[PBEsol ΔSCF on r2SCAN+rVV10 geometries] clean (110) surface of RuAl, surface Ru atom (bonded to 6 Al and 4 Ru, and to Si of the adsorbate; level with the adsorbate-free surface's top heavy atom) beside reacted SiI4 (split into ISi (on Ru) and 3 × I (on Ru)), 1.00 nm⁻² coverage (remark: its lab check passed, but had no case like this; other products may be lower): Ru 3d5/2 BE shift from the substrate signal = 0.13 eV